Calculated properties

crystal  symmetry  case  functional  result
tetragonal VRhNi2  P4/mmm, #123  -  DFT (PBEsol)  bulk modulus B0 255 GPa
tetragonal YSc2ZrSb2  I4mm, #107  -  r2SCAN meta-GGA  lattice parameter along the a axis 4.223 Å; unit-cell edge length c 16.17 Å
trigonal SrLa2(10-11) slab  P-3m1, #164  12.4 Å film  r2SCAN meta-GGA  density of electronic states g(E) within roughly 0.2 eV on either side of the Fermi level 1.594 states/eV per atom
monoclinic Sn3GeS4Se4  P2/m, #10  P-on-S substitution (next to 3 Sn), 1 in 8  r2SCAN+D3(BJ)  lattice parameter along the a axis 5.948 Å; unit-cell parameter b 3.714 Å; unit-cell edge length c 12.80 Å; mean dopant–neighbour distance over the 3 closest atoms 2.602 Å; relative change in volume per atom -2.080 %